Calculated properties

| compound | symmetry | functional | result |
|---|---|---|---|
| Ba2FeGaO5 | Ima2, no. 46 | PBE+U | maximum spin magnetic moment on a single atom 4.220 μ_B |
| ordered Cs2SnCl2I0.5Br1.5 | Amm2, no. 38 | r²SCAN | calculated band gap Eg 1.77 eV |
| B6CrTa4Zr | P2/m, no. 10 | OFR2 | V/N 11.8 A^3/atom |
| ordered Sn0.25Ge0.75P | Pm, no. 6 | r2SCAN+D3(BJ) | V/N 22.9 A^3/atom |